DFT results

Calculations on C₆H₁₂CaCoO₁₂ (space group #15) with r²SCAN+U+rVV10 yield a per-atom electron population of the occupied Co(3d) states of 7.2, a barycentre of the filled part of the Co 3d band referenced to the valence band edge E_v of -1.94 eV, a per-atom electron population of the occupied H(1s) states of 0.4, a barycentre of the filled part of the H 1s band referenced to the valence band edge E_v of -6.42 eV, a per-atom electron population of the occupied C(2p) states of 2.2 and a barycentre of the filled part of the C 2p band referenced to the valence band edge E_v of -5.78 eV. With r²SCAN, we obtain for Na₃Sc₂InO₆ (space group #12) a per-atom electron population of the occupied O(2p) states of 5.1 and a barycentre of the filled part of the O 2p band referenced to the valence band edge E_v of -1.40 eV. With r²SCAN, we obtain for Ni₉InGa₂ (space group #123) a per-atom electron population of the occupied Ni(3d) states of 8.8, a Ni 3d-band center vs. E_F (occupied states) of -1.90 eV, a per-atom electron population of the occupied In(5s) states of 1.3, an In 5s-band center vs. E_F (occupied states) of -6.75 eV, a per-atom electron population of the occupied In(5p) states of 2.4 and an In 5p-band center vs. E_F (occupied states) of -4.12 eV. Calculations on double perovskite Ca₂LuTaO₆ with r²SCAN yield a per-atom electron population of the occupied Lu(5d) states of 1.3, a barycentre of the filled part of the Lu 5d band referenced to the valence band edge E_v of -2.56 eV, a per-atom electron population of the occupied Lu(4f) states of 14, a barycentre of the filled part of the Lu 4f band referenced to the valence band edge E_v of -1.26 eV, a per-atom electron population of the occupied Ta(5d) states of 2.4 and a barycentre of the filled part of the Ta 5d band referenced to the valence band edge E_v of -3.45 eV.